DFT results

We ran r²SCAN+rVV10 and r²SCAN on AgZnGaSe₃ (Cm) and found that its maximum thickness-shear electromechanical coupling coefficient k² is 0.9 %, its max. e31,f (clamped film) is 0.17 C/m2 and its maximum energy harvesting figure of merit is 0.3 GPa.